First-principles data

Calculations on a single quintuple layer of Al2SSe2 in the α-In2Se3 type with S-Al-Se-Al-Se atomic sheets from the bottom (the polar form is the one with its fourfold metal below, uniform polarization reversal at fixed lattice, starting with the fourfold metal below and sixfold above, s is the path length over all atoms) with r²SCAN+rVV10 (remark: not checked against measurements) yield an out-of-plane offset of the central anion from the metals' mean height, positive upward, at s = 4.66 Å of -0.34 Å.